hexagonal SnNiCo (space group P-62m, No. 189) was studied in MACE-MPA-0 (machine-learned potential) (remark: without LO-TO splitting), where its highest optical phonon frequency at Γ equals 239 1/cm. Within PET-OMat-S (machine-learned potential), orthorhombic Ni4Ti3Ge4 (space group Immm, No. 71) (at 9 GPa) is found to have a mean atomic volume of 13 Å³/atom. trigonal Al4NPAs2 (space group P3m1, No. 156) was studied in GFN1-xTB (tight binding), where its mean atomic volume equals 19 Å³/atom. Within LDA, monoclinic C4H12Br4CuN2 (space group C2/c, No. 15) (at 12 GPa) is found to have a maximum local spin moment of 0.377 μ_B. Within optB88-vdW, hexagonal Sn3RuY3Ge2 (space group P-62m, No. 189) is found to have an electronic DOS in a window of about ±0.2 eV centered on the Fermi energy of 0.552 states/eV per atom. Within PBEsol, monoclinic W2TiHfC3 (space group Cm, No. 8) is found to have an E_f of -0.6 eV atom⁻¹. Within WC, PtS (space group P42/mmc) (remark: without LO-TO splitting) is found to have a highest optical phonon frequency at Γ of 472 1/cm. Within PET-OMat-S (machine-learned potential), cubic Al2Sc6O (space group Fm-3m, No. 225) (remark: without LO-TO splitting) is found to have a highest optical phonon frequency at Γ of 405 1/cm.